When ordered Hf<sub>0.75</sub>Ti<sub>0.25</sub>N (space group #221) is calculated with DFT (r2SCAN), the DOS within ~0.2 eV of E<sub>F</sub> is 0.377 states/eV per atom, the Voigt–Reuss–Hill shear modulus is 179.9 GPa, the polycrystalline Young's modulus (Hill) is 447.2 GPa, the C11 is 619.2 GPa, the C12 is 125.6 GPa and the C44 is 145.2 GPa.